ωB97M-V//ωB97X-D3(BJ) run on AlF3 + SiCl3 → AlF2 + SiCl3F (abstraction, gas phase) (remark: this method missed its lab check on activation energies; a lower saddle may exist) finished: enthalpy of the doublet transition state relative to the separated reactants at 298 K = 21.1 kJ/mol
HSE06 on r2SCAN geometries run on amorphous In-Ga-Zn-O (In:Ga:Zn = 1:3:2), O atom (neighbours Ga at 1.89 Å (which has 4 O), Ga at 1.94 Å (4 O), In at 2.18 Å (5 O), Zn at 2.28 Å (4 O); 2.11 Å from the defect) at an O vacancy (charge +1; the missing O was bonded to 1 In, 1 Ga and 1 Zn; nearest metals Zn at 1.7 Å, Ga at 1.9 Å, In at 2.6 Å, Ga at 3.0 Å and Ga at 3.0 Å) (remark: a learned potential made the glass; this form is never the stable one in HSE06) finished: s-orbital spin population in the atom's PAW sphere = 0.008 electrons, p-orbital spin population in the atom's PAW sphere = 0.036 electrons
DFT-HSE06 run on Nb on W's site beside a vacancy of Se in free-standing monolayer 2H-WSe2 (remark: such sites, shapes and spins missed their lab check) finished: spin magnetic moment per supercell, charge state +1 = 0.0 Bohr magnetons, nearest-neighbour Nb–Se distance in charge state +1 = 2.54 Å, Bader charge on Nb (q = +1) = 1.37 e, spin magnetic moment per supercell, charge state 0 = 1 Bohr magnetons, nearest-neighbour Nb–Se distance in charge state 0 = 2.54 Å, Bader charge on Nb (q = 0) = 1.38 e
rev-vdW-DF2//r2SCAN+rVV10 run on Mo(100) surface carrying 30.3 adsorbed fluorine atoms per nm², with no termination before adsorption, reaction F(g) → F(surface), 0.79 nm² slab cell (remark: r2SCAN+rVV10 missed its lab check; a rebuilt layer, which a real surface needn't reach; its electronic state is in doubt; r2SCAN+rVV10's magnetism here may be an artefact) finished: mean energy of reaction for building up this coverage from zero = -4.65 eV